[PBEsol] hcp Co [P63/mmc], vacancy of Co (remark: the same calculation in RPBE missed its lab check): lowest eigenvalue of the elastic dipole tensor (positive for lattice expansion) = -5.1 eV, middle principal value of the elastic dipole tensor P_ij (positive = expands the crystal) = -5.1 eV, elastic dipole tensor, max. principal value (> 0 for expansion) = -4.3 eV